{"compound": "MnCoF6", "space_group": "R-3", "method": "PBEsol+DMFT", "remark": "not the ground state", "largest lasting moment of a d shell in the paramagnet [μB]": 2.958, "largest instantaneous moment of a d shell [μB]": 3.076}